Computed values

Task: estimate the PET-OMAD-S (machine-learned potential) result for ZrOs (R-3m, rhombohedral).
Answer: polycrystalline Poisson's ratio ν (Hill average) 0.302, v_L (polycrystal) 4.921 km/s, aggregate shear-wave velocity V_S 2.619 km/s and Debye temperature from elastic constants 338.0 K